AsCaPZn2 [P3m1, #156], carriers: holes by PBEsol, with the gap widened to HSE06's -> optical dielectric constant ε∞ with the gap opened to match HSE06 10.6, total (electronic + ionic) dielectric constant with the gap shifted to that of HSE06 20.0
BeTe [F-43m], carriers: holes by PBEsol, with the gap widened to HSE06's -> optical dielectric constant ε∞ with the gap opened to match HSE06 6.7, total (electronic + ionic) dielectric constant with the gap shifted to that of HSE06 7.9